Computed values

AgGa5Se8 (P-42m) / G0W0@r2SCAN / calculated E<sub>g</sub>^QP (G₀W₀): 1.74 eV